Calculated properties

We ran r2SCAN on electron self-trapping in O12 S3 Sb2 (P2<sub>1</sub>/c) and found that its trapping energy is 1.62 eV, its level below conduction band is 3.84 eV, its distortion energy is 2.22 eV and its hopping barrier is 0.81 eV.
When the (10-10) surface of NiAs-type MoN (P63/mmc) (ending in N over 2 Mo) is calculated with r2SCAN, the work function is 4.3 eV. Experiment gives MoN (phase not stated) a work function of 5.33 eV (capacitor top electrode material).
We ran r2SCAN on the (021) surface of DyNiGa2 (Cmcm) (ending in Dy over Ga) and found that its work function is 3.6 eV.
We ran HSE06 on tungsten in an interstitial position in cubic Sc<sub>2</sub>O<sub>3</sub> (remark: further charges may be stable) and found that its emission width at 300 K (hole capture at charge +2) is 0.61 eV.
When the (0001) Ga4 Li1 Y1 surface (P-6m2) (a half layer of Li termination above Ga) is calculated with r2SCAN, the surface energy is 0.9 J/m².
When a zinc interstitial in 6H-ZnS (P6<sub>3</sub>mc) is calculated with r2SCAN with HSE06 band edges (remark: further charges may be stable), the zero phonon line (hole capture at charge +1) is 2.27 eV, the relaxation energy (hole capture at charge +1) is 0.86 eV, the emission peak if radiative (hole capture at charge +1) is 1.41 eV and the emission width at 300 K (hole capture at charge +1) is 0.51 eV.
We ran r2SCAN+rVV10 with HSE06 band edges on a tin interstitial in 2H-SnS<sub>2</sub> (in the growth that favours it most) (remark: further charges may be stable) and found that its formation energy with Fermi level in mid gap is 0.39 eV.
We ran r2SCAN with HSE06 band edges on Pr on Ca's site in Ca2TiSnSi2O10 (P-1) (remark: further charges may be stable) and found that its zero phonon line (hole capture at charge 0) is 3.81 eV, its relaxation energy (hole capture at charge 0) is 1.01 eV, its mean phonon energy (hole capture at charge 0) is 80 meV, its lower bound on the Huang Rhys factor (hole capture at charge 0) is 12.6, its classical barrier to nonradiative capture (hole capture at charge 0) is 1.94 eV and its emission peak if radiative (hole capture at charge 0) is 2.80 eV.
We ran DD-RSH-CAM on substitutional tungsten on the tin site in cassiterite (SnO<sub>2</sub>) (remark: further charges may be stable) and found that its transition level above valence band (+2/+1) is 2.48 eV and its transition level below conduction band (+2/+1) is 1.67 eV.
When P on Si's site next to Si on N's site in beta-Si3N4 (P63/m) is calculated with HSE06 (remark: P_Si–Si_N(-2) can rearrange into a lower defect; P_Si–Si_N can rearrange into a lower defect), the net spin moment (charge -2) is 0 μB.
We ran r2SCAN with HSE06 band edges on a tellurium vacancy defect in Cu2 In2 S3 Te1 (C2) (in the growth that favours it most) and found that its formation energy with Fermi level in mid gap is 1.01 eV.
We ran HSE06 on the (001) YAlO<sub>3</sub> perovskite surface (2 O termination above O, from the bulk band edges) and found that its ionization potential is 7.5 eV.
We ran r2SCAN+rVV10 on the (111) NaCl-type LaSb surface (a half layer of Sb termination above La) and found that its surface energy is 1.4 J/m².
We ran r2SCAN on the (110) C3 Y4 surface (I-43d) (a half layer of Y termination above Y, from the bulk band edges) and found that its electron affinity is 2.4 eV.
We ran r2SCAN with HSE06 band edges on hydrogen in an interstitial position in double perovskite Ba<sub>2</sub>InNbO<sub>6</sub> and found that its transition level above valence band (+1/-1) is 3.99 eV and its transition level below conduction band (+1/-1) is 1.13 eV.
We ran HSE06 on the (100) half-Heusler GdPtSb surface (a half layer of Pt termination above GdSb, from the bulk band edges) and found that its ionization potential is 3.9 eV.